{"compound": "rhombohedral Ag3PS3", "space_group": "R3c", "method": "DFT-PBEsol", "mean electron effective mass [m_e]": 0.44}
{"compound": "tetragonal Pb4CdS3Se2", "space_group": "I4mm", "method": "TPSS", "mean electron effective mass [m_e]": 0.20}
{"compound": "orthorhombic BiSbSe3", "space_group": "Pmn21", "method": "rVV10", "mean electron effective mass [m_e]": 0.39}
{"compound": "monoclinic thallium mercury bromide (Tl2HgBr4)", "space_group": "C2/m", "method": "AM05", "remark": "doubtful: it relaxed to a cell whose proportions differ from the given one's by over 8%", "mean electron effective mass [m_e]": 0.63}
{"compound": "GaAl4P4Sb", "space_group": "C2", "method": "DFT (r2SCAN)", "mean electron effective mass [m_e]": 0.36}
{"compound": "Ba6Au3AsP2", "space_group": "Immm", "method": "DFT (r2SCAN)", "remark": "doubtful", "mean electron effective mass [m_e]": 0.17}
{"compound": "monoclinic InGa5Se5S", "space_group": "Cm", "method": "r2SCAN+D3(BJ)", "mean electron effective mass [m_e]": 0.15}
{"compound": "monoclinic ZrHf2SeS5", "space_group": "Cm", "method": "r2SCAN+D3(BJ)", "remark": "doubtful", "mean electron effective mass [m_e]": 0.63}
{"compound": "tetragonal cesium rubidium technetium oxide (CsRb2TcO4)", "space_group": "I-42m", "method": "vdW-DF2", "mean electron effective mass [m_e]": 1.12}
{"compound": "triclinic CuC4NH3I", "space_group": "P-1", "method": "r2SCAN+D3(BJ)", "mean electron effective mass [m_e]": 2.17}
{"compound": "rhombohedral gold gallium sulfide (AuGaS2)", "space_group": "R-3m", "method": "r2SCAN+D3(BJ)", "mean electron effective mass [m_e]": 0.26}
{"compound": "AlAsSiS", "space_group": "P3m1", "system": "sheet, 1 layer", "method": "MS-PBEl", "mean electron effective mass [m_e]": 0.73}